Calculated properties

compound & symmetry & case & functional & remark & result \\
\hline
the gas-phase reaction YCp3 + H2O → YCp2(OH) + CpH & - & - & ωB97M(2)//PBE0-D3(BJ) & not checked against measurements; the saddle lies below the separated products; the barrier from the reactants' complex may be much higher & single-step enthalpy barrier at 298 K from separated reactants 18.4 kJ mol⁻¹ \\
cleavage of the Ge–O bond by HF in water for the Ge(OH)$_{3}$-OSi(OH)$_{3}$ cluster model of oxidized SiGe & - & with 3 extra explicit water molecules and 1 M etchant, via an associative route & r2SCAN-D4/SMD//B3LYP-D4 & this method missed its lab check & Gibbs energy of activation at 25 °C taken as the largest increase from the reactants or any preceding minimum 23.3 kJ mol⁻¹; per-bond log10 TST rate (rate in s⁻¹) for 1 M etchant at T = 25 °C 8.7 \\
Al-doped rutile TiO$_{2}$ with 2 Al replacing Ti and 1 O vacancy per 8 formula units & - & lowest-energy arrangement considered, +2% biaxial epitaxial strain, (101) film, SG P1 & r2SCAN+rVV10 & not checked against measurements & mean aluminum–ligand distance 1.886 angstrom; d$_{min}$ of Al bonds 1.780 angstrom; Al effective coordination number 5.4; maximum Al displacement from the ideal position 0.28 angstrom; mean titanium–ligand distance 1.932 angstrom; d$_{min}$ of Ti bonds 1.750 angstrom \\
Mn$_{2}$(CO)$_{10}$ adsorbed on hydroxylated α-cristobalite SiO$_{2}$(101) with 4.9 single Si–OH groups per nm² & - & non-dissociative adsorption, θ = 0.61 nm⁻² & r2SCAN+rVV10 & - & smallest H-acceptor separation among surface-donated O-H···O hydrogen bonds 2.04 angstrom; largest adsorption-induced change in Mn-C bond length -0.013 angstrom \\
first transition state in the aqueous cleavage of the Si-C bond of SiF3-CH3 (a cluster model of a low-k organosilicate) by F⁻ with NH4⁺ & - & 3 further explicit waters, etchant at 1 mol/L, its parts already together, associative path; at this point: Si-F forms & ωB97M-V/SMD//B3LYP-D4 & - & Si-C Wiberg bond order (bond to the leaving group) 0.85; charge of the central Si in Knizia's intrinsic atomic orbital scheme 2.00 e; IAO atomic charge on the departing C atom -0.96 e; forming-bond Si–F Wiberg index 0.06 \\
Si2N2O & Cmc21 & Fe on Si's site, in its lowest form at each charge & hybrid DFT (HSE06) & the supercell may bias an open shell's anisotropy; not checked against measurements & E$_{f}$(strained) − E$_{f}$(unstrained) for q = -2 at E$_{F}$ = E$_{VBM}$, hydrostatic ΔV/V$_{0}$ = -1.5% 203 meV; E$_{f}$(strained) − E$_{f}$(unstrained) for q = -2 at E$_{F}$ = E$_{VBM}$, hydrostatic ΔV/V$_{0}$ = +1.5% -209 meV; E$_{form}$(ε$_{biax}$ = -2%) − E$_{form}$(ε$_{biax}$ = 0), (001) plane, q = -2, E$_{F}$ = E$_{V}$ 473 meV; E$_{form}$(ε$_{biax}$ = +2%) − E$_{form}$(ε$_{biax}$ = 0), (001) plane, q = -2, E$_{F}$ = E$_{V}$ -541 meV; strain-induced shift in formation energy for charge state q = -2 with E$_{F}$ at the valence band maximum, uniaxial stress along [100], ε = -1% 133 meV; strain-induced shift in formation energy for charge state q = -2 with E$_{F}$ at the valence band maximum, uniaxial stress along [100], ε = +1% -150 meV \\
amorphous InGaZnO$_{4}$ surface at a coverage of 6.9 OH per nm² & - & surface Zn atom (bonded to 4 O; 2.5 Å below the adsorbate-free surface's top heavy atom) beside the adsorbed product of the step O-H* + AlMe3 → O-AlMe2* + CH4, surface coverage 0.86 nm⁻² & PBEsol ΔSCF on r2SCAN+rVV10 geometries & its lab check passed, but had no case like this; one small patch, and a learned potential made the glass; the surface is metastable, as it has a lower form; the product may have lower forms & Zn 2p3/2 core-level shift with respect to the substrate line 0.19 eV \\
clean (10$\bar{1}$0) facet of GaN & - & etch step *NH + HBr(g) → Br (on 1 Ga) + *NH-H (HBr splitting its H-Br bond; once the site has reacted with 1 HBr), computational cell spanning 0.99 nm² in the surface plane & HSE06-D3(BJ)//r2SCAN+rVV10 & - & theoretical band gap of the thin slab before the reaction step, including surface states 2.89 eV; highest occupied level of the slab relative to the vacuum level before reaction -6.81 eV; vacuum-referenced lowest unoccupied eigenvalue of the slab prior to the step -3.92 eV; theoretical HOMO–LUMO gap of the thin slab at the transition state, including surface states 2.77 eV; theoretical E$_{g}$ of the thin slab with adsorbed products, surface states included 2.95 eV \\